We ran optB86b-vdW on PdTeSe [P3m1] and found that its volumetric mass density is 7.84 g/cm³, its E_compound − E_competing phases is -7 meV/atom and its DOS at EF is 0.48 per eV per atom.

When Na5LiO2Se [P4/mmm] is calculated with DFT (r2SCAN), the volumetric mass density is 2.26 g/cm³, the E_compound − E_competing phases is 46 meV/atom and the cohesion energy is 3.07 eV per atom.

We ran DFT-PBEsol on tantalum dihydride (TaH2) [P6_3mc] and found that its volumetric mass density is 13.43 g/cm³ and its DOS at EF is 0.21 per eV per atom.

We ran DFT (r2SCAN) on CaZn2AsP [P21/m] and found that its volumetric mass density is 4.62 g/cm³ and its cohesion energy is 3.08 eV per atom.

We ran DFT (r2SCAN) on spinel SnGe2N4 and found that its volumetric mass density is 6.90 g/cm³, its E_compound − E_competing phases is 139 meV/atom and its cohesion energy is 4.28 eV per atom.

When Au2ZnAl [Fm-3m] is calculated with DFT (r2SCAN), the volumetric mass density is 12.77 g/cm³, the E_compound − E_competing phases is 63 meV/atom, the cohesion energy is 3.23 eV per atom and the DOS at EF is 0.22 per eV per atom.

We ran DFT (r2SCAN) on thallium perrhenate (TlReO4) [I4_1/a] and found that its volumetric mass density is 6.90 g/cm³, its E_compound − E_competing phases is -171 meV/atom and its cohesion energy is 5.16 eV per atom. As measured, TlReO4 (phase not stated) has a density of 6.89 g/cm³.

When NaAuTe [Cmme] is calculated with DFT (r2SCAN), the volumetric mass density is 6.22 g/cm³, the E_compound − E_competing phases is 23 meV/atom and the cohesion energy is 2.86 eV per atom.

We ran DFT-PBEsol on barium orthotitanate (Ba2TiO4) [C2/m] and found that its volumetric mass density is 5.33 g/cm³. In experiments on Ba2TiO4 (P21/c), the density is 5.3 g/cm³ (pycnometric).

We ran DFT (r2SCAN) on barium pyrophosphate (Ba2P2O7) [P-62m] and found that its volumetric mass density is 4.13 g/cm³ and its cohesion energy is 5.77 eV per atom. As measured, Ba2P2O7 (orthorhombic, Pnma) has a density of 3.9 g/cm³ (293 K).

When TiVSiC [P-3m1] is calculated with DFT (r2SCAN), the volumetric mass density is 4.80 g/cm³, the E_compound − E_competing phases is 67 meV/atom, the cohesion energy is 6.13 eV per atom and the DOS at EF is 0.38 per eV per atom.

We ran DFT (r2SCAN) on scandium monotelluride (ScTe) [P6_3/mmc] and found that its volumetric mass density is 5.64 g/cm³, its E_compound − E_competing phases is 19 meV/atom, its cohesion energy is 4.47 eV per atom and its DOS at EF is 0.59 per eV per atom. As measured, ScTe (hexagonal, P63/mmc) has a density of 5.65 g/cm³ (298 K).

We ran DFT-PBE on RbCu2Si [P-6m2] and found that its volumetric mass density is 4.12 g/cm³, its E_compound − E_competing phases is 44 meV/atom, its cohesion energy is 3.11 eV per atom and its DOS at EF is 0.51 per eV per atom.

We ran DFT (r2SCAN) on Sc3AuBe3Si2 [Cmcm] and found that its volumetric mass density is 5.00 g/cm³, its E_compound − E_competing phases is 56 meV/atom, its cohesion energy is 4.60 eV per atom and its DOS at EF is 0.41 per eV per atom.

When Ti2GeC MAX phase is calculated with DFT (r2SCAN), the volumetric mass density is 5.63 g/cm³, the E_compound − E_competing phases is -3 meV/atom, the cohesion energy is 6.10 eV per atom and the DOS at EF is 0.43 per eV per atom. In experiments on it, the density is 5.68 g/cm³ (theoretical density from lattice parameters).

We ran r2SCAN+rVV10 on K2NaInAs2 [Ibam] and found that its volumetric mass density is 3.53 g/cm³, its E_compound − E_competing phases is 8 meV/atom and its cohesion energy is 2.61 eV per atom. When K2NaInAs2 (orthorhombic) is measured, the density is 3.461 g/cm³ (calculated from X-ray cell).

When KNa2Tl2 [R-3m] is calculated with DFT (r2SCAN), the volumetric mass density is 5.43 g/cm³, the E_compound − E_competing phases is 51 meV/atom, the cohesion energy is 1.55 eV per atom and the DOS at EF is 0.45 per eV per atom.

We ran DFT (r2SCAN) on strontium magnesium fluoride (SrMgF4) [Cmcm] and found that its volumetric mass density is 3.85 g/cm³, its E_compound − E_competing phases is 54 meV/atom and its cohesion energy is 5.15 eV per atom. Experiment gives SrMgF4 (Cmcm) a density of 3.9 g/cm³ (X-ray density, X-ray powder diffraction).

When aluminum vanadate (AlVO4) [P3_121] is calculated with DFT (r2SCAN), the volumetric mass density is 2.54 g/cm³, the E_compound − E_competing phases is 32 meV/atom and the cohesion energy is 6.10 eV per atom.

We ran DFT (r2SCAN) on MgZrIr2 [P4/mmm] and found that its volumetric mass density is 12.68 g/cm³, its E_compound − E_competing phases is 42 meV/atom, its cohesion energy is 6.21 eV per atom and its DOS at EF is 0.29 per eV per atom.

We ran r2SCAN+rVV10 on Li2Si4O9 [P-1] and found that its volumetric mass density is 2.15 g/cm³ and its cohesion energy is 6.10 eV per atom.

When Mn2Be3B [P6_3/mmc] is calculated with DFT (r2SCAN), the volumetric mass density is 4.90 g/cm³, the E_compound − E_competing phases is 51 meV/atom, the cohesion energy is 4.25 eV per atom and the DOS at EF is 0.33 per eV per atom.

When yavapaiite-type BaZr(PO4)2 is calculated with DFT (r2SCAN), the volumetric mass density is 3.85 g/cm³, the E_compound − E_competing phases is -13 meV/atom and the cohesion energy is 6.18 eV per atom.

We ran DFT (r2SCAN) on Gd2H4S [R-3m] and found that its volumetric mass density is 6.73 g/cm³, its E_compound − E_competing phases is -23 meV/atom and its cohesion energy is 4.06 eV per atom.

We ran r2SCAN+rVV10 on RbBiCl3F [Pmma] and found that its volumetric mass density is 4.22 g/cm³, its E_compound − E_competing phases is 51 meV/atom and its cohesion energy is 3.28 eV per atom.

We ran DFT (r2SCAN) on Ta3Co3Sb4 [I-43d] and found that its volumetric mass density is 11.67 g/cm³, its E_compound − E_competing phases is 274 meV/atom and its cohesion energy is 4.84 eV per atom.

When Zr2N2S [P-3m1] is calculated with DFT (r2SCAN), the volumetric mass density is 5.52 g/cm³, the E_compound − E_competing phases is 11 meV/atom and the cohesion energy is 6.75 eV per atom.

When K2HgSn [Cmcm] is calculated with r2SCAN+rVV10, the volumetric mass density is 4.53 g/cm³ and the cohesion energy is 1.83 eV per atom.

We ran rev-vdW-DF2 on Pt2Al2Si [P-3m1] and found that its volumetric mass density is 9.84 g/cm³, its E_compound − E_competing phases is 97 meV/atom and its DOS at EF is 0.23 per eV per atom.

When Ag2CdSiO4 [Pna2_1] is calculated with r2SCAN+rVV10, the volumetric mass density is 6.36 g/cm³, the E_compound − E_competing phases is 47 meV/atom and the cohesion energy is 4.50 eV per atom.

When Li2WO4·H2O [P2_1] is calculated with DFT (r2SCAN), the volumetric mass density is 3.79 g/cm³, the E_compound − E_competing phases is 13 meV/atom and the cohesion energy is 5.00 eV per atom.

When Ti2Tc [I4/mmm] is calculated with DFT-PBEsol, the volumetric mass density is 7.03 g/cm³ and the DOS at EF is 1.40 per eV per atom.